We ran DFT (PBE) on Mg substituting for In (next to 3 As and 1 P) in In2GaPAs2 (P3m1) (1 in 8) and found that its energy of substitution is -0.04 eV.
We ran DFT (PBEsol) on a substitutional selenium impurity at the arsenic site (site 1 of 2) in Al$_7$P$_2$As$_2$Sb$_3$ (Cm) (1 in 6) and found that its energy of substitution is 0.20 eV.
We ran PET-OMAD-S (machine-learned potential) on Ge substituting for Al (site 1 of 2) in Ga3AlAs4 (Cm) (1 in 4) and found that its energy of substitution is 0.99 eV.
When a substitutional lead impurity at the antimony site in BiSbSTe$_2$ (R3m) (1 in 7) is calculated with PBE+D3(BJ), the energy of substitution is 0.03 eV.
When a substitutional gallium impurity at the tin site in alpha-tin monoxide (1 in 16) is calculated with r2SCAN meta-GGA (remark: doubtful: it includes the strain energy of another functional's geometry), the energy of substitution is 0.44 eV.
We ran SevenNet-0+D3(BJ) (machine-learned potential) on a substitutional bismuth impurity at the cadmium site (site 2 of 3) in ZnCd$_5$Se$_6$ (R3) (1 in 10) and found that its energy of substitution is 0.98 eV.
We ran DFT (PBE) on a substitutional tin impurity at the aluminum site in AlVLi$_2$O$_4$ (P2/m) (1 in 4) and found that its energy of substitution is 5.21 eV.
We ran PBE+D3(BJ) on a substitutional tellurium impurity at the bromine site in Li$_4$Br$_3$Cl (Pm$\bar{3}$m) (1 in 12) (remark: doubtful: it includes the strain energy of another functional's geometry) and found that its energy of substitution is 3.65 eV.
We ran DFT (PBEsol) on Ga substituting for Sn in HfSnS4 (Imma) (1 in 4) and found that its energy of substitution is 0.55 eV.
When Sn substituting for Ta (site 2 of 2) in Ta3NbC4 (Cmmm) (1 in 12) is calculated with DFT (PBEsol), the energy of substitution is 5.63 eV.
When a substitutional aluminum impurity at the silicon site (site 5 of 5) in PbGeSi$_{14}$ (P$\bar{4}$2m) (1 in 28) is calculated with DFT (PBE), the energy of substitution is 0.36 eV.
When a substitutional indium impurity at the silicon site in Cu$_4$Zr$_3$Si$_2$ (P31m) (1 in 6) is calculated with DFT-LDA (remark: doubtful: it includes the strain energy of another functional's geometry), the energy of substitution is 1.92 eV.
When Sn substituting for Sb in PbSb2O6 (P-31m) (1 in 12) is calculated with DFT (PBEsol), the energy of substitution is 0.78 eV.
When a substitutional selenium impurity at the chlorine site in TaAsCl (P$\bar{6}$m2) (1 in 8) is calculated with PBE+D3(BJ), the energy of substitution is -0.17 eV.
We ran DFT (PBEsol) on a substitutional zinc impurity at the aluminum site (11-fold site) in Al$_2$Ta$_3$Sc$_3$N$_2$ (Amm2) (1 in 6) and found that its energy of substitution is 0.26 eV.
We ran DFT (PBEsol) on Pd substituting for Pt (site 4 of 4) in Zr3TiPt4Si4 (Pm) (1 in 8) and found that its energy of substitution is 0.41 eV.
We ran DFT (PBEsol) on a substitutional aluminum impurity at the germanium site (site 6 of 8) in SiGe$_2$N$_4$ (P1) (1 in 8) and found that its energy of substitution is -0.71 eV.
When Pt substituting for Fe in Fe (I4/mmm) (1 in 32) is calculated with DFT (PBE), the energy of substitution is 0.01 eV.
We ran DFT (PBE) on a substitutional gallium impurity at the silicon site in Ge$_6$SiC (P3m1) (1 in 4) and found that its energy of substitution is 0.27 eV.
When a substitutional antimony impurity at the silicon site in Ni$_3$CoSi$_8$ (Pm$\bar{3}$m) (1 in 16) is calculated with SevenNet-l3i5 (machine-learned potential), the energy of substitution is 1.49 eV.
When a substitutional iodine impurity at the tellurium site (site 4 of 5) in Pt$_2$HfSeTe$_5$ (P3m1) (1 in 20) is calculated with PBE+D3(BJ), the energy of substitution is 0.37 eV.
We ran r2SCAN meta-GGA on a substitutional boron impurity at the carbon site (next to 1 Si and 3 Ti) in TiSiC$_2$ (R3m) (1 in 14) and found that its energy of substitution is 2.64 eV.
We ran DFT (PBEsol) on a substitutional arsenic impurity at the germanium site (site 1 of 12) in Ge$_3$C (Cm) (1 in 36) (remark: doubtful: it relaxed to a cell whose proportions differ from the given one's by over 8%) and found that its energy of substitution is 0.90 eV.
When a substitutional antimony impurity at the phosphorus site (site 8 of 8) in Al$_5$In$_3$P$_8$ (Cm) (1 in 16) is calculated with DFT (PBE) (remark: doubtful: it includes the strain energy of another functional's geometry), the energy of substitution is 1.10 eV.